DFT results

Compound & Space group & Theory & Result \\
\hline
C10H13NO2S & P-1 & r2SCAN+rVV10 shifted to the HSE06 gap & refractive index at 589 nm (at 37° from a) 1.60; refractive index at 589 nm (at 43° from c) 1.77; refractive index at 589 nm (at 52° from b) 1.85 \\
monoclinic SrVF$_{7}$ & P2$_{1}$/m & r2SCAN shifted to the HSE06 gap & refractive index at 589 nm (at 15° from a) 1.76; refractive index at 589 nm (along b) 1.76; refractive index at 589 nm (at 10° from c) 1.77 \\